According to GGA-PBEsol, hexagonal Zn$_{2}$CuPdSr$_{4}$ [P$\bar{6}$m2] has a density of states within about 0.4 eV of the Fermi energy of 0.692 states/eV per atom.
According to GGA-PBEsol, orthorhombic VUC$_{2}$ [Pnma] (+0.75% [001] uniaxial strain) has a density of states within about 0.4 eV of the Fermi energy of 0.943 states/eV per atom, an energy relative to the unstrained structure of 0.723 meV/atom and a σ$_{uniaxial}$ (tensile > 0) of 2.686 GPa.
According to SCAN+rVV10, TaW3SSe7 [P3m1] has a density of states within about 0.4 eV of the Fermi energy of 0.202 states/eV per atom.
According to SG4, PtTiNb2S8 [P3m1] (at 1.5 GPa) has a density of states within about 0.4 eV of the Fermi energy of 0.379 states/eV per atom.
At the OFR2 level, trigonal Ga$_{2}$NbZr$_{3}$C$_{2}$ [P$\bar{3}$m1] (P$\bar{3}$m1 atomic arrangement with 0% mixed pairs) shows a density of states within about 0.4 eV of the Fermi energy of 0.392 states/eV per atom.
At the LDA level, monoclinic Sn$_{2}$NbTiS$_{8}$ [P2/m] shows a density of states within about 0.4 eV of the Fermi energy of 0.320 states/eV per atom.
At the HSE06+D3(BJ) level, monoclinic Sn$_{3}$ZrTeS$_{7}$ [Pm] shows a density of states within about 0.4 eV of the Fermi energy of 0.084 states/eV per atom.
According to LDA, trigonal Si$_{9}$C$_{7}$ [P3m1] (remark: doubtful: the cell's symmetry or starting geometry may have kept it from a lower structure) has a density of states within about 0.4 eV of the Fermi energy of 0.204 states/eV per atom.